Simulation summary

Formula & Symmetry & System & Method & Remark & Result \\
\hline
amorphous multicomponent oxide with In, Ga and Zn cations in a mole ratio of 2:2:1 & - & Ga atom (bonded to 4 O at 1.83 to 1.91 Å), pristine structure from quench run 1 & r2SCAN with semicore states & such values missed their lab check; a learned potential made the glass & quadrupole coupling C_Q of ⁷¹Ga 17.5 MHz \\
perovskite polymorph of SrTiO$_3$ & - & coherently strained (110) film, biaxial ε$_∥$ = -0.5%, P1 symmetry, referred to pseudocubic axes with b ≥ a & DFT-PBEsol & not checked against measurements; its symmetry isn't settled & lattice constant a 3.890 Å; lattice constant b 3.892 Å; lattice constant c 3.873 Å; volume per formula unit 58.64 Å³; mean bond angle at the anions that join octahedra 170.5 degrees; largest deviation of a cell angle from 90° 0.5 degrees \\
hydroxylated MgO(111), with 13.1 bridging OH per nm², after replacing 3.3 OH per nm² by Cl & - & removal of one surface atom as MgCl2(g), 0.92 nm² cell & r2SCAN+rVV10 & not checked against measurements; an upper bound & removal energy (at the easiest site found, with any ligands taken from the surface) 6.02 eV \\
gas-phase reaction [GaI3]2 → 2 GaI3 & - & - & a collision-limit estimate on ωB97M-V//PBE0-D3(BJ) & not checked against measurements; at the collision or kT/h limit & log10 of an upper bound on the high-pressure rate constant in s⁻¹ (400 °C) 13.1 \\
Si-N hydrolysis step in acidic wet etching of SiCN (modeled by the Si(OH)$_3$-NHCH$_3$ cluster) with aqueous H$_3$O⁺ & - & 3 extra explicit H2O, [etchant] = 1 M, associative pathway & DLPNO-CCSD(T)/CBS//B3LYP-D4 plus ωB97M-V/SMD solvation & this method missed its lab check & Gibbs energy of the reactant complex relative to the separated reactants (25 °C) -19.7 kJ/mol; Gibbs energy of the first transition state relative to the separated reactants (Si-O forms, 25 °C) -11.1 kJ/mol; Gibbs energy of the intermediate relative to the separated reactants (adduct, 25 °C) -21.9 kJ/mol; Gibbs energy of the second transition state relative to the separated reactants (Si-N breaks and H transfer, 25 °C) 17.7 kJ/mol; Gibbs energy of the product complex relative to the separated reactants (25 °C) -88.3 kJ/mol \\
HCN adsorbed on the Si-terminated C54 TiSi$_2$(111) surface & - & - & RPBE//rev-vdW-DF2 & the same calculation in rev-vdW-DF2 missed its lab check on binding energies & harmonic free energy of adsorption at 10 Pa (200 °C) 0.54 eV; harmonic free energy of adsorption at 10 Pa (300 °C) 0.80 eV; harmonic free energy of adsorption at 10 Pa (400 °C) 1.06 eV \\
H-passivated Ge(100)-2×1 surface made up of H–Ge–Ge–H dimers & - & band of the Hf-N stretch of N bonded to two C and Hf (mixed with the rock of CH3 bonded to C; the higher in wavenumber of 2 such; one mode per cell) at the reacting site after the step Ge-H* + Hf(NEtMe)4 → Ge-Hf(NEtMe)3* + HNEtMe, 1.3 nm² supercell & rev-vdW-DF2 & the product may have lower forms & harmonic wavenumber 563 cm-1 \\
Pt_5/β-Mo$_2$N(001) (bare surface) & - & lowest total energy among the structures sampled, no cluster-surface reaction & DFT-PBEsol & the same calculation in r2SCAN+rVV10 missed its lab check & binding energy per atom against isolated adatoms (positive if bound) -0.01 eV; energy to detach one atom as an isolated adatom 0.51 eV; energy per atom relative to the bulk metal 0.00 eV \\
cleavage of the Si–N bond of the silicon nitride cluster model Si(NH$_2$)$_3$-NHSiH$_3$ by HF in aqueous solution & - & 3 extra explicit H2O, [etchant] = 1 M, associative pathway & PBE0-D3(BJ)/SMD//B3LYP-D4 & this method missed its lab check; the change with temperature is unreliable; probably overstates the barrier, as another protonated group would leave first; ωB97M-V's Si-N barriers are far below those from measured etch rates & log10 of the Eyring rate per bond in s⁻¹ (80 °C, 1 mol/L of etchant) 4.3 \\
HfO$_2$ (amorphous) & - & reaction Hf-O + HBr → Hf-Br + H-O of one molecule with one Hf-O bond, local geometry of one site picked for a low-energy final state: 2.08 Å bond from the attacked Hf (6 O ligands) to the leaving O (bound to 3 Hf, angles to the bond 111° and 139°) & rev-vdW-DF2 on r2SCAN+rVV10 geometries & the same calculation in r2SCAN+rVV10 missed its lab check on reaction energies; a learned potential made the glass; other bonds change too; the search is unsure in glasses with a metal; the molecule falls apart with no barrier & reaction energy (from the free gas and the empty glass, negative if favourable) 0.10 eV \\
Br–Rh pair (neutral atoms, isolated) & - & spin treatment: unrestricted, state: lowest found & scalar-relativistic r2SCAN & - & expectation value of S² (1.5 Å apart) 2.01; expectation value of S² (1.6 Å apart) 2.01; expectation value of S² (1.8 Å apart) 2.01; expectation value of S² (2 Å apart) 2.01; expectation value of S² (2.2 Å apart) 2.01 \\
quartz (SiO$_2$) & P3$_2$21 & complex of Ga on the Si site and C on the O site, charge -1, spin 1, about C1 symmetry, nucleus: Si with 3 O at 1.62 to 1.63 Å and 1 C at 1.77 Å, 1.77 Å from the atom with the most spin & DFT-HSE06 & the isotropic part lacks core polarization & principal ²⁹Si hyperfine value (smallest in size) 17.2 MHz; principal ²⁹Si hyperfine value (middle in size) 20.2 MHz; principal ²⁹Si hyperfine value (largest in size) 25.1 MHz \\